Computed values

W at the (11-24)[1-100] symmetric tilt boundary in hexagonal close-packed Ru, sitting substitutionally on Ru positions, solute excess counted as 3.1 solute atoms per nm² / r²SCAN / shortest W-Ru distance: 2.60 Å / Bader charge of the W solute: 0.89 e / expansion normal to the boundary, relative to the clean one: 0.02 Å
gaseous SiI3OCH(CH3)2, 10 Pa in N2 diluent (100 Pa) / unimolecular rate theory on ωB97M-V//PBE0-D3(BJ) (remark: this method missed its lab check on main-group rates) / log10 of the total one-step unimolecular decomposition rate in s⁻¹ (100 °C): -16.5 / log10 of the total one-step unimolecular decomposition rate in s⁻¹ (200 °C): -10.0 / log10 of the total one-step unimolecular decomposition rate in s⁻¹ (300 °C): -5.8 / log10 of the total one-step unimolecular decomposition rate in s⁻¹ (400 °C): -2.8 / temperature at which the total one-step unimolecular decomposition rate reaches 0.01 s⁻¹: 430 °C
hydrogenated amorphous silicon nitride (SiN:H) with 20% H (modelled as Si44N62H26), one H2 molecule, at one cell's lowest site, centred 2.26 Å from the nearest atom of the undisturbed glass, closest contact H to H 2.25 Å / r2SCAN+rVV10 (remark: not checked against measurements; the glass is a bond-switching model) / solution energy (from the free gas, negative if bound): -0.16 eV / zero-point correction to the solution energy: 0.06 eV
monoclinic zirconia (P21/c), interstitial Fe atom / DD-RSH-CAM / distance from the Fe atom to its nearest neighbour, O (charge +4): 1.78 Å / distance from the Fe atom to its nearest neighbour, O (charge +3): 1.82 Å / distance from the Fe atom to its nearest neighbour, O (charge +2): 1.96 Å / distance from the Fe atom to its nearest neighbour, O (charge +1): 1.97 Å / distance from the Fe atom to its nearest neighbour, O (charge 0): 1.96 Å / distance from the Fe atom to its nearest neighbour, O (charge -2): 1.97 Å
otherwise H-covered (000-1) surface of 4H-SiC, reaction SiHCl(g) → SiHCl* (addition to dangling bonds; one Si atom bonds to the bare site) at a bare C atom, with an H-terminated C neighbour, 0.98 nm² supercell / ωB97M-V//r2SCAN+rVV10 with a CCSD(T) cluster correction (remark: not checked against measurements) / reaction energy (from the separated reactants to the product): -3.09 eV
gas-phase dipolar dissociation e⁻ + CuCl(C2H4) → CuCl⁻ + C2H4⁺ + e⁻ / ωB97M-V//ωB97X-D3(BJ) (remark: not checked against measurements; unsure, as CCSD(T) disagrees) / thermochemical threshold energy at 0 K: 10.52 eV
the gas-phase dissociative ionization e⁻ + W(vinyl)F5 → WF5 + C2H3⁺ + 2 e⁻ / ωB97M-V//ωB97X-D3(BJ) (remark: not checked against measurements; far from the other functionals) / thermochemical threshold energy at 0 K: 10.74 eV
reaction TaH3(Cp)* → TaH3* + (Cp)* on N-terminated ε-TaN(10-11) / RPBE//rev-vdW-DF2 (remark: a much lower path may exist; DFT didn't follow the whole path) / activation barrier from the adsorbed reactant: 2.11 eV
gas-phase negative ion formation via e⁻ + MnOF2 → MnOF⁻ + F / CCSD(T)//ωB97X-D3(BJ) (remark: not checked against measurements; some of this molecule's thresholds have a large triples correction; spin-contaminated) / thermochemical threshold energy at 0 K: 1.85 eV
O-decorated asymmetric Σ75 (3 -4 0)/(2 -11 10) grain boundary (52.2°) in bcc Mo, lowest-energy configuration from the search, coverage 2.69 nm⁻² / RPBE (remark: not checked against measurements; the solute changed the boundary's structure) / segregation energy from its most stable site in bulk Mo (negative if bound) (mean per solute atom): -2.58 eV
wurtzite AlN (P63mc), interstitial C, net spin 1 μB at charge +1 and 2 μB at charge 0 / DD-r2SCAN (remark: the spin is unsure; such values missed their lab check) / emission width at 0 K (electron capture at charge +1): 0.59 eV / emission width at 0 K (hole capture at charge 0): 0.67 eV
single Mn adatom on a free-standing pristine 1H-MoTe2 monolayer / HSE06+rVV10 on r2SCAN+rVV10 geometries (remark: the same calculation in r2SCAN+rVV10 missed its lab check) / binding energy (at its deepest site, against the free atom, positive if bound): 1.84 eV / energy relative to the free atom (at the transition state for passing through): 0.42 eV
mixed adlayer of H2S, SH and H on sphalerite-structure ZnS(110), formed by adsorbing one molecule per top-layer Zn and dissociating a third of the molecules, band of the torsion of SH2 bonded to Zn (2 modes per cell), computational cell 1.2 nm² in area / r2SCAN+rVV10 / harmonic wavenumber (intensity-weighted mean): 331 cm-1 / harmonic wavenumber with D in place of H: 237 cm-1
amorphous phase of In-Ga-Zn-O with 2:3:1 cation stoichiometry, O atom (neighbours Zn at 1.85 Å (which has 3 O), In at 2.06 Å (4 O), In at 2.10 Å (6 O); 3.24 Å from the defect) at an O vacancy holding one H (charge 0; as H on metal; the missing O was bonded to 1 In and 2 Ga; nearest metals In at 2.0 Å, Zn at 2.2 Å, In at 3.1 Å, Ga at 3.2 Å and Ga at 3.2 Å) / HSE06 on r2SCAN geometries (remark: a learned potential made the glass; this form is never the stable one in HSE06) / net s spin on the atom (in its PAW sphere): 0.008 electrons / net p spin on the atom (in its PAW sphere): 0.051 electrons
the gas-phase reaction ZrMe4 + H2S → ZrMe3(SH) + CH4 / transition-state theory on PBE0-D3(BJ) (remark: not checked against measurements; the barrier from the reactants' complex may be much higher) / log10 of the rate per molecule in s⁻¹ under 100 Pa of the co-reactant (200 °C): 1.7 / log10 of the rate per molecule in s⁻¹ under 100 Pa of the co-reactant (300 °C): 2.0 / log10 of the rate per molecule in s⁻¹ under 100 Pa of the co-reactant (400 °C): 2.2
the gas-phase ion-pair formation e⁻ + SiCl3(Me-amd) → SiCl2(Me-amd)⁺ + Cl⁻ + e⁻, Me-amd: N,N'-dimethylacetamidinato / PBE0-D3(BJ)//ωB97X-D3(BJ) (remark: not checked against measurements) / thermochemical threshold energy at 0 K: 5.91 eV
gaseous HfCp(OiPr)3 / PBE0-D3(BJ) / dipole moment: 1.22 D / HOMO energy: -6.91 eV / calculated HOMO-LUMO gap: 6.65 eV / zero-point energy: 990.9 kJ/mol / standard entropy at 298 K: 682 J/(mol K) / harmonic wavenumber of the strongest infrared band: 1205 cm-1
an isolated pair of neutral Si and I atoms, lowest electronic state found, spin-unrestricted / scalar-relativistic r2SCAN / net number of unpaired spins (2 Å apart): 1 / net number of unpaired spins (2.2 Å apart): 1
cobalt monosilicide (P213), unsupported 0.66-nm-thick nanosheet with (100) faces, made, 12-atomic-layer slab, both sides Co/Si-terminated and cleaved 0.87 Å above the next Co/Si plane, top side covered by an ordered F overlayer (5.2 atoms nm⁻²), at 300 K, current parallel to the more conductive in-plane <100> axis / r²SCAN (remark: not checked against measurements; magnetic here, unlike the bulk, perhaps spuriously; functionals differ widely on its moments) / ballistic conductance per width: 2.75 G₀/nm / ballistic conductance per cross-sectional area: 0.324 ×10¹⁵ S/m² / ratio to the bulk's ballistic conductance per area: 4.94 / ratio to the bulk's conductivity (at the same constant relaxation time): 7.40 / share of the ballistic conductance in the majority spin channel: 74 % / ratio to the clean film's ballistic conductance (along the same crystal direction): 0.798
amorphous Si3N4 with 4.3 NH2 and 4.3 NH per nm², tricarbonyl(trimethylenemethane)ruthenium adsorbed on a full inhibitor layer of methanesulfonic acid (bound by MeSO3H + NH2* → CH3SO3* + NH3; 3.4 per nm²), 1.16 nm² cell / r2SCAN+rVV10 (remark: not checked against measurements; one patch of a glass that a learned potential made; the slab has a lower form) / molecular adsorption energy (negative if bound): -0.68 eV
Ge on Sn's site beside a vacancy of S in free-standing monolayer 1T-SnS2 / r2SCAN+rVV10 with spin–orbit coupling (remark: such values missed their lab check) / transition level above valence band (+2/+1): 0.60 eV / transition level below conduction band (+2/+1): 1.36 eV / transition level relative to the vacuum level (+2/+1): -6.51 eV / transition level above valence band (+1/0): 1.02 eV / transition level below conduction band (+1/0): 0.93 eV / transition level relative to the vacuum level (+1/0): -6.09 eV
amorphous phase of In-Ga-Zn-O with 4:2:3 cation stoichiometry, O atom (neighbours Zn at 2.16 Å (which has 5 O), In at 2.18 Å (5 O), In at 2.20 Å (5 O), In at 2.26 Å (5 O); 2.82 Å from the defect) at an O vacancy (charge +1; the missing O was bonded to 4 In; nearest metals In at 2.2 Å, In at 2.3 Å, In at 2.4 Å, In at 2.5 Å and In at 3.2 Å) / r²SCAN (remark: a learned potential made the glass; it may ionize in a larger cell; this form is never the stable one in HSE06) / net s spin on the atom (in its PAW sphere): 0.008 electrons / net p spin on the atom (in its PAW sphere): 0.030 electrons
Cl on Bi's site in free-standing monolayer BiOCl / rev-vdW-DF2 (remark: one charge is never the lowest in HSE06 (negative U); such values missed their lab check) / transition level above valence band (0/-1): 1.25 eV / transition level below conduction band (0/-1): 1.50 eV / transition level relative to the vacuum level (0/-1): -6.41 eV
vacancy-compensated Ba-doped Pca2₁ HfO2, Ba on 3.12% of cation sites and vacancies on 1.56% of O sites, film orientation (001), biaxial strain -3%, alloy model: one Hf31BaO63 SQS, domain state: single, tensor axes: 1 = long axis, 3 = P direction from the fluorite reference / r2SCAN+rVV10 (remark: not checked against measurements) / elastic constant C44: 101 GPa / elastic constant C55: 108 GPa / elastic constant C66: 152 GPa
hydroxylated α-Al2O3(0001) surface (15.3 bridging OH nm⁻²), reaction O-H* + Si2Cl6 → O-Si(SiCl3)Cl2* + HCl (first ligand exchange; SiCl3 = trichlorosilyl), slab model with a 1.37 nm² lateral cell / RPBE//r2SCAN+rVV10 (remark: not checked against measurements; that state lies past the path's highest saddle) / adsorption energy before reaction (negative if bound): 1.11 eV
aqueous reaction Si(OH)3(C≡CH) + H2O → C2H2 + Si(OH)4, pure water as a continuum only, non-dissociated solutes at 1 mol/L / LC-ωPBE-D3(BJ)/SMD//B3LYP-D4 (remark: checked against only a few measurements) / Gibbs energy of reaction at 25 °C: -66.7 kJ/mol
gamma-indium monoselenide (R3m), Br replacing Se, 3a site, CN = 3 (In), d_avg = 2.65 Å / r2SCAN+rVV10 with HSE06 band edges + a hydrogenic model with r2SCAN's band mass (remark: this method missed its lab check) / transition level above valence band (+1/0): 1.14 eV / transition level below conduction band (+1/0): 0.02 eV
SiO2/Si(001) (model 3), Si atom (bonded to 1 O at 1.66 Å and 3 Si at 2.36 to 2.41 Å; 0.8 Å into the Si from the interface) in a stack / PBEsol ΔSCF on HSE06 geometries (remark: atoms' shifts narrowly missed their lab check; one small model of the interface; the frozen core made Si's shifts 12% too large in test molecules) / core-level Si 2p binding-energy shift (relative to the mean line inside the Si): 0.89 eV / initial-state part of the Si 2p shift (relative to the mean line inside the Si): 0.60 eV / final-state (screening) part of the Si 2p shift (relative to the mean line inside the Si): 0.29 eV
quartz (silica) (P3221), interstitial N atom, total spin moment of 0 μB in the +1 charge state and 1 μB in the 0 charge state / HISS (remark: such barriers missed their lab check, and real ones can be far lower) / classical capture barrier from the configuration-coordinate curves (hole capture at charge 0): 0.23 eV / Marcus capture barrier (hole capture at charge 0): 0.20 eV
the reaction Hf(NH2)Cl3* → Hf(NH2)Cl2* + Cl* on Hf/N-terminated HfN(100) / harmonic transition-state theory on optB88-vdW//rev-vdW-DF2 (remark: the same calculation in rev-vdW-DF2 missed its lab check on barriers; the program warned about an electronic state) / log10 of the forward rate constant in s⁻¹ (200 °C): 1.1 / log10 of the forward rate constant in s⁻¹ (300 °C): 3.2 / log10 of the forward rate constant in s⁻¹ (400 °C): 4.7 / log10 of the backward rate constant in s⁻¹ (300 °C, per site at unit coverages): 9.1
aqueous-phase Si–O bond cleavage by H2O, aided by H3PO4, in the SiO_xN_y model cluster Si(OSiH3)2(NH2)-OSiH3, 3 additional explicit water molecules, 1 M etchant, associative mechanism / ωB97M-V/SMD//B3LYP-D4 (remark: this method missed its lab check) / electronic energy of the reactant complex relative to the separated reactants: -49.2 kJ/mol / electronic energy of the first transition state relative to the separated reactants (Si-O forms): -49.4 kJ/mol / electronic energy of the first intermediate relative to the separated reactants (adduct): -63.8 kJ/mol / electronic energy of the second transition state relative to the separated reactants (H transfer): -52.7 kJ/mol / electronic energy of the second intermediate relative to the separated reactants (adduct): -82.8 kJ/mol / electronic energy of the third transition state relative to the separated reactants (Si-O breaks and H transfer): -49.2 kJ/mol
single F atom adsorbed on Co(0001) / transition-state theory on RPBE (remark: the same calculation in r2SCAN+rVV10 missed its lab check on barriers) / rate per path of hopping in the easiest direction (25 °C): 9.2e+09 s⁻¹ / rate per path of hopping in the easiest direction (100 °C): 3.1e+10 s⁻¹ / rate per path of hopping in the easiest direction (250 °C): 1.3e+11 s⁻¹